DFT results

P<sub>4</sub>Se<sub>3</sub> (Pnma, #62), constrained to the As<sub>4</sub>Se<sub>3</sub> lattice by rVV10 => lowest zone-center optical phonon frequency (negative if imaginary) 22.57 cm-1
SSe<sub>2</sub>Y<sub>2</sub> (Immm, #71) by HSE12 => theoretical energy band gap 2.21 eV
Hf<sub>4</sub>PdRh (P4/mmm, #123) by PET-MAD-S 1.6 (machine-learned potential) => C<sub>44</sub> 70.61 GPa, Poisson's ratio (Hill) 0.342, aggregate compressional wave velocity V<sub>P</sub> 3.702 km/s, transverse elastic wave velocity in the polycrystal 1.812 km/s, elastic Debye temperature θ<sub>D</sub> 227.2 K
Al<sub>3</sub>AsCd<sub>3</sub>Sb<sub>2</sub>Se<sub>3</sub> (Cm, #8) by rSCAN (remark: doubtful: it includes the strain energy of another functional's geometry) => E<sub>mix</sub> (ref. CdAlAsSe and CdAlSbSe, both R3m) -0.303 meV atom⁻¹